Computed values

* K6Li4Ba5Mg5H30 in R3m: r2SCAN meta-GGA electronic permittivity by r2SCAN 3.64